{"formula": "LiCuGa2Se2S2", "sg": "C2", "xc": "M11", "calculated direct gap E_g,dir [eV]": 7.224}